Computed values

Formula & Symmetry & Case & lab value & Method & Bulk modulus [GPa] \\
\hline
Sc4P3Bi & Pm-3m & on the lattice of Y4P3Bi & - & r2SCAN & 40 \\
lithium mercury aluminum selenide LiHg$_{2}$AlSe$_{4}$ & I$\bar{4}$, #82 & - & - & WC & 46 \\
RuIn$_{2}$ intermetallic & P4/mmm, #123 & - & - & HSE06 & 119 \\
neon & Fm$\bar{3}$m, #225 & 4 GPa & Ne (fcc, Fm-3m) at ambient pressure: bulk modulus 1.1 GPa (low temperature) & HSE06+D3 & 23 \\
mercury tantalum oxide HgTa$_{2}$O$_{6}$ & P4$_{2}$/mnm, #136 & - & - & BEEF-vdW & 171 \\
Rn & Fm$\bar{3}$m, #225 & initialized in the R$\bar{3}$m phase & - & BEEF-vdW & 3 \\
Zn$_{4}$AuLi$_{3}$Pd$_{4}$Ba$_{4}$ & R3m, #160 & - & - & r2SCAN & 43 \\
Nb$_{4}$Pd$_{3}$ intermetallic & P6/mmm, #191 & - & - & PET-MAD-S 1.6 (machine-learned potential) & 191 \\
Mg$_{5}$Ag$_{6}$Al intermetallic & Immm, #71 & - & - & PBEsol & 78 \\
ZrAu$_{4}$ intermetallic & I4/m, #87 & - & - & PET-OMAD-S (machine-learned potential) & 152 \\
ordered Ba$_{0.25}$Ca$_{0.75}$Se & Cmmm, #65 & lattice parameters set to BaCa$_{3}$S$_{4}$ values & - & MACE-MPA-0 (machine-learned potential) & 72 \\
francium silver copper selenide FrAg$_{2}$CuSe$_{2}$ & C2/m, #12 & - & - & HSE06 & 11 \\
NiCu6Al7 & P2/m & - & - & PBEsol & 137 \\
Ti3Pt2NiGe3 & P3m1 & - & - & PET-OMat-S+D3(BJ) (machine-learned potential) & 158 \\
TiNb$_{4}$Mo intermetallic & F$\bar{4}$3m, #216 & - & - & HSE06 & 181 \\
Mn$_{2}$Ru$_{3}$Pt$_{2}$Ni$_{3}$ intermetallic & P4/mmm, #123 & - & - & PBEsol & 190 \\
calcium copper zinc oxide CaCu$_{2}$Zn$_{3}$O$_{6}$ & P31m, #157 & - & - & PBEsol & 130 \\
Co3Cu3Sn2 & Pmmm & - & - & PET-OMat-S (machine-learned potential) & 130 \\
V4Ni & Fmmm & at 12 GPa & - & MACE-MPA-0 (machine-learned potential) & 254 \\
InCuSTe & R3m, #160 & - & - & r2SCAN & 58 \\
Y$_{4}$PdAu$_{2}$Zn intermetallic & R$\bar{3}$m, #166 & - & - & r2SCAN & 87 \\
Al$_{3}$ZnNiPtZr$_{3}$ & P$\bar{6}$, #174 & - & - & r2SCAN & 142 \\
CdNaAsO$_{4}$ & I$\bar{4}$, #82 & - & - & SevenNet-0 (machine-learned potential) & 34 \\
CaCd intermetallic & Pnma, #62 & lattice parameters set to CaZn values & - & MACE-MPA-0 (machine-learned potential) & 42 \\